{"formula": "In6N5P", "sg": "P3m1", "xc": "PBE+D3(BJ)", "calculated bandgap [eV]": 0.00}